Calculated properties

1. methyl-terminated amorphous SiO₂ with residual OH (2.8 Si-CH₃ and 1.4 OH per nm²), a model of SiOCH, reaction OH* + PhPO3H2 → C6H6O3P* + H2O (PhPO3H2 = phenylphosphonic acid), at a gas pressure of 10 Pa, in a 1.45 nm² simulation cell: transition-state theory on ωB97M-V//r2SCAN+rVV10 (remark: not checked against measurements; one patch of a glass that a learned potential made; the slab may have a lower form) Arrhenius desorption energy E_des of the gaseous product, T = 250 °C 0.35 eV, log10 k in s⁻¹ for the product desorption step at 250 °C 11.7
2. amorphous HfO2 with 6.7 OH per nm², reaction C3H3N2* + H* → imidazole at a full inhibitor layer of imidazole (bound by imidazole + OH* → C3H3N2* + H2O; 3.3 per nm²), 1.19 nm² cell: r2SCAN+rVV10 (remark: one patch of a glass that a learned potential made) q_B(reacting Hf, TS) from Bader charge analysis 2.69 e, q_B(reacting O, TS) from Bader charge analysis -1.32 e, q_B(reacting H, TS) from Bader charge analysis 0.59 e
3. clean Cu(100) surface, reaction MoCl5 → MoCl4* + Cl* at a full inhibitor layer of (dimethylamino)trimethylsilane (bound by SiMe3(NMe2) → SiC5H14N* + ½ H2; 2.0 per nm²), at a gas pressure of 10 Pa, in a 1.01 nm² simulation cell: transition-state theory on optB88-vdW//r2SCAN+rVV10 (remark: not checked against measurements; an unconfirmed saddle; the adsorbed precursor is ionized, so this holds only at about one per cell; with estimated vibrations) log10 of the first-order rate constant for reaction of the adsorbed species, in s⁻¹, at 400 °C 12.6
4. clean TiN(100), MoO2Cl2 adsorbed on a full inhibitor layer of benzaldehyde (bound by benzaldehyde → benzaldehyde*; 2.2 per nm²), less one molecule per cell,, 1.78 nm² supercell: rev-vdW-DF2//r2SCAN+rVV10 (remark: not checked against measurements) energy of molecular adsorption, with negative values meaning bound -4.05 eV
5. W(110), with half a layer of O in threefold hollows (2×1), reaction [C2H6N]* + HfCl4 → Cl* + [C2H6N]HfCl3* at a full inhibitor layer of (dimethylamino)trimethylsilane (bound by SiMe3(NMe2) → SiC3H9* + C2H6N*; 1.2 per nm²), 1.70 nm² cell: rev-vdW-DF2//r2SCAN+rVV10 (remark: not checked against measurements; a higher saddle may lie on the way; an unconfirmed saddle; other bonds change too) TS energy relative to separated reactants -0.27 eV, energy barrier with respect to the adsorbed state 1.13 eV
6. clean Ru(0001) surface, reaction Hf(NMe2)4 → Hf(NMe2)3* + NMe2* (Hf(NMe2)4 = tetrakis(dimethylamido)hafnium) at a full inhibitor layer of octylphosphonic acid (bound by OctPO3H2 → PC8H18O3* + ½ H2; 5.7 per nm²), at a gas pressure of 10 Pa, in a 1.57 nm² simulation cell: transition-state theory on optB88-vdW//r2SCAN+rVV10 (remark: not checked against measurements; a structure isn't fully relaxed; a surface atom is drawn up, over an unknown barrier; from a constrained structure, not a true saddle; the final products' energy is unknown; with estimated vibrations) log10 of the net rate per site in s⁻¹ at 150 °C, ignoring competing reactions -79.9, log10 of the net rate per site in s⁻¹ at 250 °C, ignoring competing reactions -65.9, log10 of the net rate per site in s⁻¹ at 350 °C, ignoring competing reactions -56.4